Simulation summary

intermetallic Mn3Pd5 (221) surface (Cmmm, #65) by r2SCAN meta-GGA => r²SCAN adsorption energy of H -0.52 eV, r²SCAN adsorption energy of S -1.786 eV, hydrogen adsorption energy minus sulfur adsorption energy with the r2SCAN meta-GGA functional 1.27 eV
A15 Mo3Si by r2SCAN meta-GGA => r²SCAN adsorption energy of H -0.92 eV
ThPtGa (P-62m), (11-21) surface by r2SCAN meta-GGA => r²SCAN adsorption energy of H -0.61 eV, r²SCAN adsorption energy of S -2.749 eV, hydrogen adsorption energy minus sulfur adsorption energy with the r2SCAN meta-GGA functional 2.13 eV
iron nickel copper germanide FeNiCuGe2 (P3m1, #156), (0001) facet, slab: large by r2SCAN meta-GGA => r²SCAN adsorption energy of H 0.39 eV
intermetallic ScTi2Co3 (001) surface (P4/mmm, #123) by r2SCAN meta-GGA => r²SCAN adsorption energy of H -0.94 eV, DFT-r2SCAN OH adsorption energy -2.509 eV, atomic hydrogen adsorption energy minus OH adsorption energy from the r²SCAN meta-GGA 1.57 eV
neodymium nickel germanide NdNi2Ge2 (I4/mmm, #139), (103) facet by r2SCAN meta-GGA => r²SCAN adsorption energy of H -0.14 eV, r²SCAN adsorption energy of S -1.69 eV, hydrogen adsorption energy minus sulfur adsorption energy with the r2SCAN meta-GGA functional 1.55 eV
palladium selenide Pd5Se2 (C2/c, #15), (100) facet, slab: large by r2SCAN meta-GGA => r²SCAN adsorption energy of H -0.23 eV, DFT-r2SCAN OOH adsorption energy 6.038 eV, atomic hydrogen adsorption energy minus OOH adsorption energy from the r²SCAN meta-GGA -6.26 eV
intermetallic Cu4AuZn (C2/m, #12), slab: large by r2SCAN meta-GGA (remark: −0.46 eV on another face) => r²SCAN adsorption energy of H -0.20 eV
Fe4Co (I4/mmm), (110) surface by r2SCAN meta-GGA => r²SCAN adsorption energy of H -0.75 eV, r²SCAN adsorption energy of S -2.68 eV, hydrogen adsorption energy minus sulfur adsorption energy with the r2SCAN meta-GGA functional 1.93 eV
intermetallic Ca2NiRh3 (0001) surface (R-3m, #166) by r2SCAN meta-GGA => r²SCAN adsorption energy of H -0.83 eV, DFT-r2SCAN CO adsorption energy -3.228 eV, atomic hydrogen adsorption energy minus CO adsorption energy from the r²SCAN meta-GGA 2.40 eV
Zr5OsIr2 (Amm2), (100) surface by r2SCAN meta-GGA => r²SCAN adsorption energy of H -1.051 eV
intermetallic Gd4Co3Ga16 (001) surface (P4/mmm, #123) by r2SCAN meta-GGA => r²SCAN adsorption energy of H -0.67 eV, DFT-r2SCAN CH3 adsorption energy 0.63 eV, atomic hydrogen adsorption energy minus CH3 adsorption energy from the r²SCAN meta-GGA -1.30 eV
YNiGa (Pnma), (101) surface by r2SCAN meta-GGA => r²SCAN adsorption energy of H -0.92 eV, r²SCAN adsorption energy of N -1.57 eV, hydrogen adsorption energy minus nitrogen adsorption energy with the r2SCAN meta-GGA functional 0.65 eV
Ti3Re2Ni (P4/mmm), (001) surface by r2SCAN meta-GGA => r²SCAN adsorption energy of H -0.761 eV
ScTi2N3 (Immm), (010) surface by r2SCAN meta-GGA => r²SCAN adsorption energy of H 0.22 eV, DFT-r2SCAN OH adsorption energy -1.226 eV, atomic hydrogen adsorption energy minus OH adsorption energy from the r²SCAN meta-GGA 1.44 eV
Ni7Ir3 (C2/m), (11-2) surface by r2SCAN meta-GGA => r²SCAN adsorption energy of H -0.60 eV, DFT-r2SCAN CO adsorption energy -2.381 eV, atomic hydrogen adsorption energy minus CO adsorption energy from the r²SCAN meta-GGA 1.78 eV